At the r²SCAN+rVV10 level, rhombohedral Sb2 Se2 Te1 [R-3m, no. 166] (+2% biaxial strain in the (0001) plane) shows a min. optical phonon freq. at Γ (imag. as negative) of 32.23 cm^-1.

At the MACE-MPA-0 (machine-learned potential) level, a freestanding sheet of Hf1 S4 Sn1 shows a min. optical phonon freq. at Γ (imag. as negative) of 55.65 cm^-1.

At the EAM (force field) level, hcp Al [P6_3/mmc, no. 194] (+4.5% shear strain between [1-100] and [11-20]) shows a min. optical phonon freq. at Γ (imag. as negative) of 123.9 cm^-1.

At the PET-OMAD-S+D3(BJ) (machine-learned potential) level, rhombohedral Ge1 N2 Zn1 [R3m, no. 160] (-2% uniaxial strain along [0001]) shows a min. optical phonon freq. at Γ (imag. as negative) of 116.3 cm^-1.